When an In atom (bonded to 5 O; 3.79 Å from the defect) at an O vacancy holding two H (charge 0; as two H on metals; the missing O was bonded to 1 Ga and 2 Zn; nearest metals Zn at 1.7 Å, Ga at 2.2 Å, Zn at 2.6 Å, Zn at 3.3 Å and Ga at 3.7 Å) in amorphous InGaZnO4 of low density (5.53 g/cm³) is calculated with r2SCAN (remark: such values missed their lab check, which had only other elements; a learned potential made the glass; includes a lasting rearrangement of the glass), the ¹¹⁵In NMR quadrupolar coupling parameter C_Q is -186 MHz and the quadrupolar asymmetry is 0.46.